First-principles data

PBEsol run on cation–anion codoped Pca2₁ HfO2 (Ta on 3.12% of cation sites, N on 1.56% of anion sites), stress-free boundary conditions, one quasirandom Hf31TaO63N simulation cell, whole-cell polarization switching that swaps polar and spacer layers (remark: not checked against measurements; another path to the same state is lower) finished: polarization reversal barrier = 87.6 meV per formula unit
LDA run on wurtzite-structure AlN with 33.3% of its cation sites occupied by Sc, (0001) film biaxially strained by +2%, one Al32Sc16N48 SQS, P reversal in 48 f.u., lowest path found, path unconstrained (remark: not checked against measurements) finished: polarization reversal barrier = 48.2 meV per formula unit
r2SCAN run on wurtzite-structure Al0.67Sc0.33N with 16.7% of its cation sites occupied by B, (0001) film biaxially strained by -1%, one Al24Sc16B8N48 SQS, P reversal in 48 f.u., lowest path found, path unconstrained (remark: not checked against measurements) finished: polarization reversal barrier = 48.2 meV per formula unit
r2SCAN+rVV10 run on In- and Ta-codoped o-Hf0.5Zr0.5O2 (Pca2₁), In at 6.25% and Ta at 6.25% of the cation sublattice, stress-free boundary conditions, one quasirandom Hf14Zr14In2Ta2O64 simulation cell, whole-cell polarization switching that swaps polar and spacer layers (remark: not checked against measurements; another path to the same state is lower) finished: polarization reversal barrier = 81.5 meV per formula unit
PBEsol run on polar orthorhombic (Pca21) Hf0.5Zr0.5O2 with Sc on 6.25% of the cation sites and compensating vacancies on 1.56% of the O sites, (111) film at -3% biaxial strain, one quasi-random Hf15Zr15Sc2O63 cell, uniform polarization reversal with the polar and spacer layers swapping roles (remark: not checked against measurements) finished: polarization reversal barrier = 40.2 meV per formula unit, end-point energy difference of the switching path (final minus initial) at fixed dopant arrangement = 20.8 meV per formula unit, ½ΔP on switching, c-axis component = 56.3 μC cm⁻²
LDA run on Hf0.5Zr0.5O2 in the polar orthorhombic Pca2_1 phase, (001) film biaxially strained by +2%, one Hf16Zr16O64 SQS, P reversal in 32 f.u., lowest path found, path unconstrained (remark: not checked against measurements; the path passes a structure below both polar states; its saddle is one of uniform reversal) finished: polarization reversal barrier = 27.0 meV per formula unit
r2SCAN+rVV10 run on polar orthorhombic (Pca21) Hf0.5Zr0.5O2 with Ge on 9.38% of the cation sites, stress-free, one quasi-random Zr15Hf14Ge3O64 cell, uniform polarization reversal through the tetragonal structure (remark: not checked against measurements) finished: polarization reversal barrier = 22.8 meV per formula unit, end-point energy difference of the switching path (final minus initial) at fixed dopant arrangement = 18.4 meV per formula unit, ½ΔP on switching, c-axis component = 39.8 μC cm⁻²
PBEsol run on polar orthorhombic (Pca21) ZrO2 with Fe on 12.5% of the cation sites and compensating vacancies on 3.12% of the O sites, stress-free, one quasi-random Zr28Fe4O62 cell, uniform polarization reversal with the polar and spacer layers swapping roles (remark: not checked against measurements) finished: polarization reversal barrier = 57.1 meV per formula unit, end-point energy difference of the switching path (final minus initial) at fixed dopant arrangement = 46.2 meV per formula unit, ½ΔP on switching, c-axis component = 43.8 μC cm⁻²
HSE06 on r2SCAN+rVV10 geometries run on B4-type AlN with 25% of its cation sites occupied by In, columnar dopant ordering along the c axis, σ = 0, Al36In12N48 cell, uniform +P → layered hexagonal → −P switching (remark: not checked against measurements) finished: polarization reversal barrier = 360.9 meV per formula unit
HSE06 on r2SCAN+rVV10 geometries run on polar orthorhombic (Pca21) ZrO2 with Ti on 6.25% of the cation sites, film orientation (111), biaxial strain -2%, one Zr30Ti2O64 SQS, switching path: uniform, via tetragonal (remark: not checked against measurements) finished: polarization reversal barrier = 21.4 meV per formula unit
HSE06 on r2SCAN+rVV10 geometries run on wurtzite Al0.75Sc0.25N doped with Ge (12.5% of cation sites), charge-compensated by cation vacancies (4.17% of cation sites), cell relaxed to zero stress, single Al28Sc12Ge6N48 SQS, lowest-energy polarization inversion path found with no imposed uniformity, 48 f.u. (remark: not checked against measurements) finished: polarization reversal barrier = 58.7 meV per formula unit
r2SCAN run on wurtzite AlN with Y on 16.7% of the cation sites, (0001) film at -2% biaxial strain, one quasi-random Al40Y8N48 cell, lowest unconstrained path found for polarization reversal in 48 formula units (remark: not checked against measurements) finished: polarization reversal barrier = 60.5 meV per formula unit
LDA run on wurtzite-structure AlN with 41.7% of its cation sites occupied by Gd, cell relaxed to zero stress, single Al28Gd20N48 SQS, lowest-energy polarization inversion path found with no imposed uniformity, 48 f.u. (remark: not checked against measurements) finished: polarization reversal barrier = 35.5 meV per formula unit
PBEsol run on wurtzite-structure Al0.67Sc0.33N with 8.33% of its cation sites occupied by B, (0001) film, -1% biaxial strain, Al28Sc16B4N48 SQS cell, homogeneous polarization switching via the h-BN-like structure (remark: not checked against measurements) finished: polarization reversal barrier = 203.5 meV per formula unit, end-point energy difference of the switching path (final minus initial) at fixed dopant arrangement = 17.4 meV per formula unit
PBEsol run on wurtzite-structure GaN with 8.33% of its cation sites occupied by Sc, (0001) film biaxially strained by 0%, one Ga44Sc4N48 SQS, P reversal in 48 f.u., lowest path found, path unconstrained (remark: not checked against measurements) finished: polarization reversal barrier = 102.7 meV per formula unit
LDA run on polar orthorhombic (Pca21) HfO2 with Lu on 12.5% of the cation sites and compensating vacancies on 3.12% of the O sites, cell relaxed to zero stress, single Hf28Lu4O62 SQS, lowest-energy polarization inversion path found with no imposed uniformity, 32 f.u. (remark: not checked against measurements) finished: polarization reversal barrier = 28.8 meV per formula unit
LDA run on wurtzite-structure ZnO with 58.3% of its cation sites occupied by Mg, stress-free, one Mg28Zn20O48 SQS, homogeneous ferroelectric reversal along the path through the layered-hexagonal nonpolar reference (remark: not checked against measurements) finished: polarization reversal barrier = 22.9 meV per formula unit, end-point energy difference of the switching path (final minus initial) at fixed dopant arrangement = -0.1 meV per formula unit
HSE06 on r2SCAN+rVV10 geometries run on wurtzite-structure GaN with 8.33% of its cation sites occupied by B, (0001) film, +2% biaxial strain, Ga44B4N48 SQS cell, homogeneous polarization switching via the h-BN-like structure (remark: not checked against measurements) finished: polarization reversal barrier = 414.9 meV per formula unit
PBEsol run on polar orthorhombic (Pca21) HfO2 with Al on 6.25% of the cation sites and compensating vacancies on 1.56% of the O sites, (001) layer under equibiaxial strain of -1%, one Hf30Al2O63 special quasi-random cell, domain-wall-free switching through Pbcm with oxygen displaced across the cation layers (remark: not checked against measurements) finished: polarization reversal barrier = 148.1 meV per formula unit, end-point energy difference of the switching path (final minus initial) at fixed dopant arrangement = 12.7 meV per formula unit, ½ΔP on switching, c-axis component = 70.4 μC cm⁻²
r2SCAN+rVV10 run on wurtzite Al0.75Sc0.25N doped with Ge (6.25% of cation sites), charge-compensated by cation vacancies (2.08% of cation sites), cell relaxed to zero stress, single Al32Sc12Ge3N48 SQS, lowest-energy polarization inversion path found with no imposed uniformity, 48 f.u. (remark: not checked against measurements) finished: polarization reversal barrier = 72.1 meV per formula unit
LDA run on polar orthorhombic (Pca21) HfO2 with Yb on 6.25% of the cation sites and compensating vacancies on 1.56% of the O sites, zero stress, single Hf30Yb2O63 SQS, homogeneous polarization switching via Pbcm, O ions crossing the cation planes (remark: not checked against measurements) finished: polarization reversal barrier = 165.1 meV per formula unit, end-point energy difference of the switching path (final minus initial) at fixed dopant arrangement = 2.4 meV per formula unit, ½ΔP on switching, c-axis component = 66.9 μC cm⁻²
HSE06 on r2SCAN+rVV10 geometries run on polar orthorhombic (Pca21) ZrO2 with Y on 6.25% of the cation sites and compensating vacancies on 1.56% of the O sites, (001) layer under equibiaxial strain of +2%, one Zr30Y2O63 special quasi-random cell, domain-wall-free switching through Pbcm with oxygen displaced across the cation layers (remark: not checked against measurements) finished: polarization reversal barrier = 179.3 meV per formula unit
PBEsol run on polar orthorhombic (Pca21) ZrO2 with Al on 6.25% of the cation sites and compensating vacancies on 1.56% of the O sites, (001) layer under equibiaxial strain of -2%, one Zr30Al2O63 special quasi-random cell, domain-wall-free switching through Pbcm with oxygen displaced across the cation layers (remark: not checked against measurements) finished: polarization reversal barrier = 117.0 meV per formula unit, end-point energy difference of the switching path (final minus initial) at fixed dopant arrangement = 19.0 meV per formula unit, ½ΔP on switching, c-axis component = 66.3 μC cm⁻²
r2SCAN run on polar orthorhombic (Pca21) Hf0.5Zr0.5O2 with Sc on 6.25% of the cation sites and compensating vacancies on 1.56% of the O sites, no applied stress, one quasirandom Hf15Zr15Sc2O63 supercell, single-domain homogeneous reversal by way of the T phase (P4_2/nmc) (remark: not checked against measurements) finished: polarization reversal barrier = 47.8 meV per formula unit, end-point energy difference of the switching path (final minus initial) at fixed dopant arrangement = 6.4 meV per formula unit, ½ΔP on switching, c-axis component = 48.4 μC cm⁻²
r2SCAN run on orthorhombic Pca2_1 Hf0.5Zr0.5O2 with La and Sc on 3.12% and 3.12% of the cation sites and compensating V_O on 1.56% of the O sites, no applied stress, one quasirandom Hf15Zr15LaScO63 supercell, single-domain homogeneous reversal by way of the T phase (P4_2/nmc) (remark: not checked against measurements; the tetragonal structure is distorted) finished: polarization reversal barrier = 53.0 meV per formula unit, end-point energy difference of the switching path (final minus initial) at fixed dopant arrangement = 24.9 meV per formula unit, ½ΔP on switching, c-axis component = 46.8 μC cm⁻²
r2SCAN run on Zn and Nb co-doped wurtzite GaN (8.33% and 4.17% of cation sites, respectively), stress-free, one Ga42Zn4Nb2N48 SQS, homogeneous ferroelectric reversal along the path through the layered-hexagonal nonpolar reference (remark: not checked against measurements) finished: polarization reversal barrier = 418.8 meV per formula unit, end-point energy difference of the switching path (final minus initial) at fixed dopant arrangement = 2.6 meV per formula unit, ½ΔP on switching, c-axis component = 131.5 μC cm⁻²
r2SCAN+rVV10 run on layer-ordered yttrium-substituted ZrO2 in the polar oIII phase (Pca2_1, 12.5 cat.% dopant filling consecutive cation planes in turn normal to a, compensated by V_O on 3.12% of the O sublattice), stress: 0, cell: Zr28Y4O62, polarization reversal path: lowest found without constraints, formula units switched: 32 (remark: not checked against measurements; the polar phase is strongly distorted) finished: polarization reversal barrier = 7.0 meV per formula unit
r2SCAN+rVV10 run on wurtzite-structure ZnO with 66.7% of its cation sites occupied by Mg, (0001) film biaxially strained by +2%, one Mg32Zn16O48 SQS, P reversal in 48 f.u., lowest path found, path unconstrained (remark: not checked against measurements; its saddle is one of uniform reversal) finished: polarization reversal barrier = 29.6 meV per formula unit
PBEsol run on polar orthorhombic (Pca21) ZrO2 with Ca on 3.12% of the cation sites and compensating vacancies on 1.56% of the O sites, (111) film biaxially strained by -2%, one Zr31CaO63 SQS, P reversal in 32 f.u., lowest path found, path unconstrained (remark: not checked against measurements) finished: polarization reversal barrier = 22.8 meV per formula unit
r2SCAN run on polar orthorhombic (Pca21) ZrO2 with Sn on 6.25% of the cation sites and uncompensated vacancies on 1.56% of the O sites, stress-free, one quasi-random Zr30Sn2O63 cell, uniform polarization reversal with oxygen crossing the cation planes, through Pbcm (remark: not checked against measurements) finished: polarization reversal barrier = 134.6 meV per formula unit, end-point energy difference of the switching path (final minus initial) at fixed dopant arrangement = 0.2 meV per formula unit, ½ΔP on switching, c-axis component = 69.1 μC cm⁻²
r2SCAN+rVV10 run on Ga- and Nb-codoped o-ZrO2 (Pca2₁), Ga at 3.12% and Nb at 3.12% of the cation sublattice, zero stress, single Zr30GaNbO64 SQS, homogeneous polarization switching via Pbcm, O ions crossing the cation planes (remark: not checked against measurements) finished: polarization reversal barrier = 124.7 meV per formula unit, end-point energy difference of the switching path (final minus initial) at fixed dopant arrangement = -1.0 meV per formula unit, ½ΔP on switching, c-axis component = 69.4 μC cm⁻²
PBEsol run on polar orthorhombic (Pca21) Hf0.5Zr0.5O2 with N on 3.12% of the anion sites and compensating vacancies on 1.56% of the O sites, stress-free, one quasi-random Hf16Zr16O61N2 cell, uniform polarization reversal with oxygen crossing the cation planes, through Pbcm (remark: not checked against measurements) finished: polarization reversal barrier = 162.3 meV per formula unit, end-point energy difference of the switching path (final minus initial) at fixed dopant arrangement = 16.5 meV per formula unit, ½ΔP on switching, c-axis component = 66.9 μC cm⁻²